When the (010) surface of naldrettite (Pd2Sb) is calculated with RPA, on RPBE's structures, the RPA adsorption energy of H is -0.36 eV, the CO adsorption energy (RPA) is -0.72 eV and the ΔE_H* − ΔE_CO* at the RPA level is 0.37 eV. We ran r2SCAN on AgMg2InSe4 (space group Pmn21, No. 31) and found that its calculated smallest direct gap is 1.74 eV. When the (133) surface of CuAu6Al2 (space group Fmmm, No. 69) is calculated with r²SCAN+rVV10, the surface energy is 1.21 J m⁻². We ran r²SCAN+rVV10 on the (001) surface of NaTi(CO3)(PO4) (space group P21, No. 4) and found that its ionization potential is 7.76 eV. We ran r2SCAN on NaCa4B3N6 (space group Im-3m, No. 229) and found that its shear modulus is 51 GPa and its Young's modulus E is 130 GPa. When BaIr2O6 (space group R3, No. 146) is calculated with r2SCAN, the site magnetic moment (max.) is 0.47 μ_B, the μ_0M_s is 0.00 T, the Fermi-level spin polarization magnitude is 0.00 % and the energy of the lowest non-ferromagnetic order relative to the ferromagnetic state is -19 meV per magnetic atom. When Au on Mg's site in MgZnTe2 (space group P-4m2) is calculated with r²SCAN+rVV10, against HSE06's band edges, the EA − EV is 0.91 eV and the energy separation between the deepest defect level and the nearest band edge is 0.91 eV. We ran r2SCAN on the (130) surface of huttonite (ThSiO4) and found that its surface energy is 1.00 J m⁻².